{"compound": "bare α-quartz SiO2(0001), closed by siloxane bridges", "system": "band of the antisymmetric C-H stretch of CH3 bonded to N (the 4th highest in wavenumber of 4 such; 4 modes per cell) at the reacting site after the step Hf(NEtMe)4 → Hf(NEtMe)3* + NEtMe*, 1.4 nm² per periodic cell", "method": "r2SCAN+rVV10", "remark": "the product may have lower forms", "average length of the bonds undergoing the stretching vibration [Å]": 1.100, "Cartesian force constant of the bonded pair projected onto the bond axis [eV/Å²]": 27.5}
{"compound": "H-saturated Si(100)-2×1 (two H per dimer, one on each Si)", "system": "band of the Si-H stretch of SiH bonded to three Si (one mode per cell) at the reacting site after the step Si-H* + MoO2Cl2 → Si-MoO2Cl* + HCl, 1.2 nm² per periodic cell", "method": "DFT-PBEsol", "remark": "the product may have lower forms", "average length of the bonds undergoing the stretching vibration [Å]": 1.503}